PBEsol run on KSePTe (space group Cc) finished: transverse speed of sound in a polycrystal = 0.984 km/s, elastic Debye temperature = 100.2 K
PBEsol run on HgMg3SeTe3 (space group Amm2, no. 38) finished: transverse speed of sound in a polycrystal = 1.620 km/s, elastic Debye temperature = 171.4 K
PET-OMAD-S (machine-learned potential) run on Os3Ti2Zr (space group P-3m1, no. 164) finished: transverse speed of sound in a polycrystal = 2.753 km/s, elastic Debye temperature = 368.5 K
PBEsol run on Ba3Pb2S8Sr (space group C2, no. 5) finished: transverse speed of sound in a polycrystal = 1.783 km/s, elastic Debye temperature = 193.1 K
PBEsol run on CdHgMg2S5Zn (space group Cm, no. 8) finished: transverse speed of sound in a polycrystal = 2.139 km/s, elastic Debye temperature = 252.9 K
PBEsol run on AgO3S (space group P21/m, no. 11) finished: transverse speed of sound in a polycrystal = 1.898 km/s, elastic Debye temperature = 273.8 K
r²SCAN run on GaLa2Pt (space group Amm2, no. 38) finished: transverse speed of sound in a polycrystal = 1.275 km/s, elastic Debye temperature = 144.2 K
PET-OMAD-S (machine-learned potential) run on BrCl5Cs2Li4 (space group I-42m, no. 121) finished: transverse speed of sound in a polycrystal = 1.815 km/s, elastic Debye temperature = 205.8 K
PET-MAD-S 1.6 (machine-learned potential) run on Mg2Zn4Se4STe (space group P1) finished: transverse speed of sound in a polycrystal = 2.275 km/s, elastic Debye temperature = 261.7 K
PBEsol run on AuSc2Zn (space group P4/mmm, no. 123) finished: transverse speed of sound in a polycrystal = 2.534 km/s, elastic Debye temperature = 318.4 K
PBEsol run on CuHg2ScTe4 (space group Cm, no. 8) finished: transverse speed of sound in a polycrystal = 1.189 km/s, elastic Debye temperature = 126.6 K
r²SCAN run on Na2HPS4 (space group P1) finished: transverse speed of sound in a polycrystal = 1.807 km/s, elastic Debye temperature = 211.9 K
PET-OMAD-S (machine-learned potential) run on FeRuAl4 (space group Cmmm) finished: transverse speed of sound in a polycrystal = 4.170 km/s, elastic Debye temperature = 584.2 K
PBEsol run on AlInPSb (space group P2221, no. 17) finished: transverse speed of sound in a polycrystal = 2.550 km/s, elastic Debye temperature = 282.3 K
r²SCAN run on Ru3SiZr2 (space group P-3m1, no. 164) finished: transverse speed of sound in a polycrystal = 3.349 km/s, elastic Debye temperature = 444.9 K
PBEsol run on AlGaInSb3 (space group Cmc21, no. 36) finished: transverse speed of sound in a polycrystal = 2.226 km/s, elastic Debye temperature = 235.8 K
PET-OMat-S (machine-learned potential) run on GeMoSi3V (space group Cm, no. 8) finished: transverse speed of sound in a polycrystal = 4.727 km/s, elastic Debye temperature = 648.4 K
PET-MAD-S 1.6 (machine-learned potential) run on AgCd3Pt6 (space group Pm, no. 6) finished: transverse speed of sound in a polycrystal = 1.700 km/s, elastic Debye temperature = 223.9 K
PBEsol run on IrPt3 (space group Pmmm, no. 47) finished: transverse speed of sound in a polycrystal = 2.195 km/s, elastic Debye temperature = 299.4 K
HSE06 run on CsF4LiRb2 (space group Imm2, no. 44) finished: transverse speed of sound in a polycrystal = 1.475 km/s, elastic Debye temperature = 179.7 K
MACE-MPA-0 (machine-learned potential) run on Ag2Au3Cd3 (space group C2/m, no. 12) finished: transverse speed of sound in a polycrystal = 1.225 km/s, elastic Debye temperature = 154.6 K
r²SCAN run on CaCuLaRh (space group Amm2, no. 38) finished: transverse speed of sound in a polycrystal = 1.973 km/s, elastic Debye temperature = 229.6 K
PET-OMat-S (machine-learned potential) run on CoMn4PdV6 (space group I4/mmm, no. 139) finished: transverse speed of sound in a polycrystal = 3.058 km/s, elastic Debye temperature = 441.8 K
r²SCAN run on Al5GaSb6 (space group Pmm2, no. 25) finished: transverse speed of sound in a polycrystal = 2.731 km/s, elastic Debye temperature = 292.4 K